Computed values

r²SCAN predicts that LaBi10AuTa4O28 [P1, No. 1] has a bulk modulus of 102 GPa.

r²SCAN predicts that vasilite (Pd16S7) has a bulk modulus of 144 GPa.

r²SCAN predicts that WMoB2 [Pmc21, No. 26] has a bulk modulus of 340 GPa.

r²SCAN predicts that MgAlSiN3 [Cc, No. 9] has a bulk modulus of 195 GPa.

r2SCAN+rVV10 predicts that In3GaN4 [Pmn21, No. 31] has a bulk modulus of 156 GPa.

r²SCAN gives Be3Ga2Si6O18 [C2, No. 5] a bulk modulus of 66 GPa.

r²SCAN predicts that Ho5Si2B8 [P4/mbm, No. 127] has a bulk modulus of 135 GPa.

r2SCAN+rVV10 predicts that trigonal Ge2Sb2Te5 has a bulk modulus of 35 GPa. In experiments on Ge2Sb2Te5 (P-3m1), the bulk modulus is 44 GPa (trigonal, 298 K, Birch-Murnaghan fit, K' fixed at 4, high-pressure X-ray diffraction).

r²SCAN predicts that Ta2NiCuAl2 [C2/m, No. 12] has a bulk modulus of 193 GPa.

r2SCAN+rVV10 gives Cu2HfI6 [P-3, No. 147] a bulk modulus of 17 GPa.

r2SCAN+U predicts that LuBi3O6 [P-1] has a bulk modulus of 36 GPa.

r²SCAN predicts that GaTi4Ge2AsO16 [Pmma, No. 51] has a bulk modulus of 221 GPa.